DFT results

At the r²SCAN+rVV10 level, ThRh₃Ga₂ [P6/mmm] shows a free-carrier plasma frequency along the direction where it is highest of 6.97 eV and a plasma frequency anisotropy (ω_p,max − ω_p,min) of 3.93 eV.